Computed values

Crystal  Symmetry  Functional  Bulk modulus K [GPa]
Nb2Pd3Se8  Pbam  r2SCAN+rVV10  35
YZn8Ti7F48  R-3  r²SCAN  20
BaAlGeH  P3m1  r²SCAN  51
HfMo2O8  P-31c  r2SCAN+rVV10  35
Sm2Au2Cd  P4/mbm  r2SCAN+rVV10  87
Y6Sb5Te  C2/m  r2SCAN+rVV10  67
ZnMoO4  P2/c  r2SCAN+U  150
Gd3AlTa12O36  Cm  r²SCAN  132
ZnSnAs2  R3m  r2SCAN+rVV10  62
TaNb2W2  I4/mmm  r²SCAN  229
CuGe3S8F48  C2/m  r2SCAN+rVV10  19
Cs2CuAuBr6  I4/mmm  r2SCAN+rVV10  19
MnFe2Ga3  P4/mmm  r²SCAN  123
Hg2Ge2As3P  C2  r²SCAN  64
Ag2ZnSiO4  Pc  r²SCAN  113
HfZr2N4  Cmcm  r²SCAN  238